DFT results

[r²SCAN+U, by a search for non-collinear orders] FeGaO₃ (P6₃/mmc): net moment μ_net with unconstrained spin directions = 0.00 μB per formula unit
[r²SCAN+U, by a search for non-collinear orders] LaMo2O6 (P21): net moment μ_net with unconstrained spin directions = 0.00 μB per formula unit
[r²SCAN, by a search for non-collinear orders] Ba₃SrAl₂Os₂O₁₂ (Pn3̄m): net moment μ_net with unconstrained spin directions = 0.00 μB per formula unit
[r²SCAN+U, by a search for non-collinear orders] CuO (Cc): net moment μ_net with unconstrained spin directions = 0.00 μB per formula unit
[r²SCAN+U, by a search for non-collinear orders] TiV₃O₈ (P1): net moment μ_net with unconstrained spin directions = 3.00 μB per formula unit
[r²SCAN+U, by a search for non-collinear orders] MnFe₃Rh₄O₁₂ (P6̄m2): net moment μ_net with unconstrained spin directions = 0.00 μB per formula unit
[r²SCAN+U, by a search for non-collinear orders] CaMn(PO₄)₂ (C2/m): net moment μ_net with unconstrained spin directions = 0.00 μB per formula unit
[r²SCAN, by a search for non-collinear orders] CuFeTeS (P3m1): net moment μ_net with unconstrained spin directions = 0.00 μB per formula unit
[r²SCAN, by a search for non-collinear orders] MgVO2 (R-3m): net moment μ_net with unconstrained spin directions = 0.00 μB per formula unit
[r²SCAN+U, by a search for non-collinear orders] Zn₃MnO₄ (P3m1): net moment μ_net with unconstrained spin directions = 0.00 μB per formula unit
[r²SCAN+U, by a search for non-collinear orders] CaCu3HfTc3O12 (R-3): net moment μ_net with unconstrained spin directions = 2.69 μB per formula unit
[r²SCAN, by a search for non-collinear orders] Sr11Ru10O33 (P-1): net moment μ_net with unconstrained spin directions = 0.00 μB per formula unit
[r²SCAN+U, by a search for non-collinear orders] Fe₃GaRh₂O₉ (R3̄c): net moment μ_net with unconstrained spin directions = 0.00 μB per formula unit
[r²SCAN+U, by a search for non-collinear orders] CuFeO₂ (R3c): net moment μ_net with unconstrained spin directions = 0.00 μB per formula unit
[r²SCAN+U+rVV10, by a search for non-collinear orders] FeOBr (P3m1): net moment μ_net with unconstrained spin directions = 0.00 μB per formula unit
[r²SCAN+rVV10, by a search for non-collinear orders] MnC6S (Amm2): net moment μ_net with unconstrained spin directions = 0.00 μB per formula unit